Within r2SCAN+rVV10, an antipolar Pbca Hf0.5Zr0.5O2 (010) slab in vacuum (6 cation layers) (indexed on a 10.0 × 5.2 × 5.1 Å cell, Hf and Zr in alternate planes, at -3% biaxial strain, bare) (remark: not checked against measurements) is found to have an effective coordination number in cation layer 1 (counted from the surface, mean of both faces) of 5.05, an effective coordination number in cation layer 2 (counted from the surface, mean of both faces) of 6.65 and an effective coordination number in cation layer 3 (counted from the surface, mean of both faces) of 6.8.

Within rev-vdW-DF2//r2SCAN+rVV10, MoOCl4 adsorbed on fluorinated α-Al2O3(0001), with 15.3 bridging F per nm² (coverage 0.73 per nm², intact) (remark: not checked against measurements) is found to have an adsorption energy (negative if bound) of -0.38 eV.

An ordered monolayer of the phosphonic acid C10H6F17O3P (R-PO(OH)2 → RPO3* + H2, R = 1H,1H,2H,2H-perfluorodecyl) on clean (100) facet of TiN (2.8 molecules per nm², 1 per cell) was studied in rev-vdW-DF2 (remark: this kind of calculation missed its lab check; such changes were mostly too negative), where its change in work function on coating equals 2.35 eV.

Within r2SCAN + T-matrix and Boltzmann transport, a Ta-for-In substitution (Ta_In) in GaInZnO4 in R3m, rhombohedral (ordered model, charge +2, no free-carrier scattering, 1e20 defects/cm³, 300 K, relaxation-time approximation) (remark: this method missed its lab check on dopants that give free carriers; the defect's scattering is probably a little low; the real, disordered material conducts heat much less well) is found to have a phonon frequency (below which 50% of the heat is carried) of 1.4 THz and a phonon mean free path (below which 50% of the heat is carried) of 230 nm.